First-principles data

* La2YRh4Sb3 [P-4m2]: r²SCAN states at the Fermi level 0.61 per eV per atom
* Zr₃GeCN [P3̄m1]: r²SCAN states at the Fermi level 0.32 per eV per atom